Simulation summary

compound & theory & remark & adsorption energy referenced to the isolated gas-phase atom (negative if bound) [eV] \\
\hline
a single Ta adatom on Pd(111) & PBEsol & the same calculation in r2SCAN+rVV10 missed its lab check on metal adatoms & -8.183 \\